DFT results

At the PBEsol on r²SCAN geometries level, a single interstitial Cu atom in a-Ta75Si25 (relaxed from the largest voids, mean over sites) (remark: the same calculation in r2SCAN missed its lab check; a learned potential made the glass; some hops don't start from their lowest state; single hops understate the barrier to diffusion) shows an energy barrier of the most facile single hop of 0.93 eV and an insertion energy at the transition state of the easiest hop, with respect to bulk Cu of 1.64 eV.

At the r2SCAN level, a single interstitial Ir atom in a-Ta2N (relaxed from the largest voids, mean over sites) (remark: this method missed its lab check; a learned potential made the glass; other atoms move most in some hops; single hops understate the barrier to diffusion) shows an energy barrier of the most facile single hop of 1.53 eV and an insertion energy at the transition state of the easiest hop, with respect to bulk Ir of 0.82 eV.

According to r2SCAN, an extra Ru atom in amorphous Hf41Si11N48 (relaxed from the largest voids, mean over sites) (remark: this method missed its lab check; a learned potential made the glass; single hops understate the barrier to diffusion) has an energy barrier of the most facile single hop of 1.69 eV and an insertion energy at the transition state of the easiest hop, with respect to bulk Ru of 1.51 eV.

At the PBEsol on r²SCAN geometries level, a single interstitial Rh atom in a-Ta75Si25 (relaxed from the largest voids, mean over sites) (remark: the same calculation in r2SCAN missed its lab check; a learned potential made the glass; single hops understate the barrier to diffusion) shows an energy barrier of the most facile single hop of 1.08 eV and an insertion energy at the transition state of the easiest hop, with respect to bulk Rh of 0.95 eV.

According to RPBE on r²SCAN geometries, a single interstitial Cu atom in a-Ti47N33O20 (relaxed from the largest voids, mean over sites) (remark: the same calculation in r2SCAN missed its lab check; a learned potential made the glass; the glass settled further at some sites; single hops understate the barrier to diffusion) has an energy barrier of the most facile single hop of 0.72 eV and an insertion energy at the transition state of the easiest hop, with respect to bulk Cu of 2.50 eV.

At the RPBE on r²SCAN geometries level, a single interstitial Li atom in a-Ta4N5 (relaxed from the largest voids, mean over sites) (remark: the same calculation in r2SCAN missed its lab check; a learned potential made the glass; the glass settled further at some sites; single hops understate the barrier to diffusion) shows an energy barrier of the most facile single hop of 1.01 eV and an insertion energy at the transition state of the easiest hop, with respect to bulk Li of 0.23 eV.

At the PBEsol on r²SCAN geometries level, a single interstitial Rh atom in a-Ru70Ta30 (relaxed from the largest voids, mean over sites) (remark: the same calculation in r2SCAN missed its lab check; a learned potential made the glass; other atoms move most in some hops; single hops understate the barrier to diffusion) shows an energy barrier of the most facile single hop of 1.86 eV.

At the r2SCAN level, an extra Sn atom in amorphous WN (relaxed from the largest voids, mean over sites) (remark: this method missed its lab check; a learned potential made the glass; other atoms move most in some hops; the glass settled further at some sites; single hops understate the barrier to diffusion) shows an energy barrier of the most facile single hop of 1.60 eV and an insertion energy at the transition state of the easiest hop, with respect to bulk Sn of 3.52 eV.